| formula | system | method | remark | result |
|---|---|---|---|---|
| MoO2Br2(ads) → MoO2Br(ads) + Br(ads) on Mo(110) at an Al precoverage of 14.3 nm⁻² | cell cross-section 1.12 nm^2 | optB88-vdW//rev-vdW-DF2 | the same calculation in rev-vdW-DF2 missed its lab check on clean surfaces' barriers | energy of the transition state relative to the gas-phase reactant -3.76 eV; energy of the transition state less that on the clean surface, both relative to the gas 1.36 eV |
| the reaction NbCl5* → NbCl4* + Cl* on Si-terminated NbSi2(10-12) precovered with 7.8 Cl per nm² | 1.53 nm² cell | r²SCAN+rVV10//rev-vdW-DF2 | the same calculation in rev-vdW-DF2 missed its lab check on clean surfaces' barriers; the layer has a lower arrangement that the search missed; the saddle has no imaginary mode on a rigid slab; the surface itself rearranges; the layer rearranges into a higher form than its reference, and a lower one may exist | energy of the transition state relative to the gas-phase reactant 2.03 eV |
| CH3OH* → CH3O* + H* on Ru(0001) with 1.9 chd per nm² | 1.59 nm² cell, chd: 1,3-cyclohexadiene | rev-vdW-DF2 | this method missed its lab check on clean surfaces' barriers; any barrier to entering the layer is left out | energy of the transition state relative to the gas-phase reactant -0.05 eV |
| acac dissociation from adsorbed Ir(acac)(CO)2 into Ir(CO)2* + acac* on O-precovered Ir(211) (7.7 O/nm²) | 1.82 nm² cell, acac: acetylacetonate | RPBE//rev-vdW-DF2 | - | energy of the transition state relative to the gas-phase reactant 2.54 eV; energy of the transition state less that on the clean surface, both relative to the gas 4.59 eV |
| splitting of adsorbed Rh(acac)(CO)2 into Rh(CH3C(O)CHC(CH2)O)(CO)2* and H* on Rh(111) with a preadsorbed Al density of 11.4 per nm² | 1.57 nm² cell, acac: acetylacetonate | r²SCAN+rVV10//rev-vdW-DF2 | the same calculation in rev-vdW-DF2 missed its lab check on clean surfaces' barriers; the layer has a lower arrangement that the search missed; the surface itself rearranges; the search may have missed a lower arrangement of the layer; the slab's lower magnetic state isn't used; further bonds break past the saddle | energy of the transition state relative to the gas-phase reactant -3.31 eV |
| Al–N(CH3)2 bond scission in adsorbed Al(N(CH3)2)2(EtCp) giving Al(N(CH3)2)(EtCp)* + N(CH3)2* on RuAl(110) with mixed Al/Ru termination | - | optB88-vdW//rev-vdW-DF2 | the same calculation in rev-vdW-DF2 missed its lab check | energy of the transition state relative to the gas-phase reactant -2.75 eV |
| the reaction SiH2I2* → SiH2I* + I* on Ni-terminated δ-Ni2Si(100) (axes b < a < c) precovered with 5.7 I per nm² | 1.05 nm² cell | optB88-vdW//rev-vdW-DF2 | the same calculation in rev-vdW-DF2 missed its lab check on clean surfaces' barriers; a lower path, on which other bonds change too, may exist | energy of the transition state relative to the gas-phase reactant -0.02 eV; energy of the transition state less that on the clean surface, both relative to the gas 2.23 eV |
| the reaction TiCpCl3* → TiCl3* + (Cp)* on Si-terminated C54-TiSi2(111) precovered with 13.9 H per nm² | 1.36 nm² cell | RPBE//rev-vdW-DF2 | the surface itself rearranges; may include a further rebuilding of the surface; the path may rise further; a lower path may have been missed; only an estimate, as no saddle converged | energy of the transition state relative to the gas-phase reactant 2.57 eV |
| MoOCl4* → MoOCl3* + Cl* on I-precovered, Si-terminated Mo3Si(110) (5.2 I/nm²) | cell cross-section 1.35 nm^2 | r²SCAN+rVV10//rev-vdW-DF2 | the same calculation in rev-vdW-DF2 missed its lab check on clean surfaces' barriers; any barrier to entering the layer is left out; only an estimate, as no saddle converged | energy of the transition state relative to the gas-phase reactant -2.18 eV |
| the reaction Sc(acac)3* → Sc(CH3C(O)CHC(CH2)O)(acac)2* + H* on Al/Sc-terminated Al3Sc(111) precovered with 3.4 C2H5 per nm² | 2.03 nm² cell, acac: acetylacetonate | optB88-vdW//rev-vdW-DF2 | the same calculation in rev-vdW-DF2 missed its lab check on clean surfaces' barriers; any barrier to entering the layer is left out | energy of the transition state relative to the gas-phase reactant -0.81 eV |
| the reaction Si2Cl6* → 2 SiCl3* on Si-terminated tetragonal MoSi2(112) precovered with 16.9 Si per nm² | 1.24 nm² cell | RPBE//rev-vdW-DF2 | the layer has a lower arrangement that the search missed; the surface itself rearranges; counts from the reactant's rearranged layer; a lower path, on which other bonds change too, may exist; DFT didn't follow the whole path | energy of the transition state relative to the gas-phase reactant 1.65 eV |
| reaction CoCp2* → Co(cyclo[CCHCHCHCH])(Cp)* + H* on Co/Si-terminated CoSi(100) precovered with 6.4 Cl per nm² | cell cross-section 1.56 nm^2 | r²SCAN+rVV10//rev-vdW-DF2 | the same calculation in rev-vdW-DF2 missed its lab check on clean surfaces' barriers; any barrier to entering the layer is left out; the slab's lower magnetic state isn't used | energy of the transition state relative to the gas-phase reactant -1.52 eV |
| Al(CH3)2Cl(ads) → Al(CH3)Cl(ads) + CH3(ads) on the Al-terminated (110) surface of Al3Ta at a CH3 precoverage of 8.6 nm⁻² | cell cross-section 1.4 nm^2 | RPBE//rev-vdW-DF2 | the layer has a lower arrangement that the search missed; the layer rearranges into a higher form than its reference, and a lower one may exist | energy of the transition state relative to the gas-phase reactant 4.58 eV |
| surface reaction W(CH3)6(ad) → W(CH2)(CH3)5(ad) + H(ad) on the Si termination of tetragonal WSi2(112) in the presence of preadsorbed Si (14.5 atoms per nm²) | cell cross-section 1.24 nm^2 | RPBE//rev-vdW-DF2 | the search may have missed a lower arrangement of the layer; a lower path, on which other bonds change too, may exist; the barrier may be too low, as DFT didn't follow the whole path | energy of the transition state relative to the gas-phase reactant 2.32 eV |
| SiH2Cl2* → SiHCl2* + H* on Si-terminated IrSi(011) (b < a < c) with 10.2 F nm⁻² preadsorbed | cell cross-section 1.57 nm^2 | optB88-vdW//rev-vdW-DF2 | the same calculation in rev-vdW-DF2 missed its lab check on clean surfaces' barriers; the layer has a lower arrangement that the search missed; the surface itself rearranges; counts from the reactant's rearranged layer; the search may have missed a lower arrangement of the layer; may include a further rebuilding of the surface | energy of the transition state relative to the gas-phase reactant 0.33 eV |
| reaction Ni(CH2CHCH2)(Cp)* → Ni(cyclo[CCHCHCHCH])(CH2CHCH2)* + H* on Ni/Si-terminated NiSi(111) precovered with 2.6 N(CH3)2 per nm² | cell cross-section 1.16 nm^2 | optB88-vdW//rev-vdW-DF2 | the same calculation in rev-vdW-DF2 missed its lab check on clean surfaces' barriers; the barrier may be too high, as the path starts above the reactants' lowest state; the layer rearranges into a higher form than its reference, and a lower one may exist; any barrier to entering the layer is left out | energy of the transition state relative to the gas-phase reactant -0.22 eV |
| elementary step Co(CO)4* → Co(CO)3* + CO* on CoAl(110) (Al/Co termination) precovered with 2.2 CH3CH(CH2)CH3 per nm² | cell cross-section 0.91 nm^2 | optB88-vdW//rev-vdW-DF2 | the same calculation in rev-vdW-DF2 missed its lab check on clean surfaces' barriers | energy of the transition state relative to the gas-phase reactant -4.09 eV |
| the reaction SiH2I2* → SiH2I* + I* on Si-terminated CoSi2(111) precovered with 3.6 CO per nm² | 1.12 nm² cell | optB88-vdW//rev-vdW-DF2 | the same calculation in rev-vdW-DF2 missed its lab check on clean surfaces' barriers; any barrier to entering the layer is left out | energy of the transition state relative to the gas-phase reactant -0.25 eV |